Simulation summary

An antimony dopant on a vanadium site in α-Cu3V2O8 [P-1] (sublattice concentration 1/4) was studied in r2SCAN, where its maximum site-projected spin moment equals 0.696 μ_B.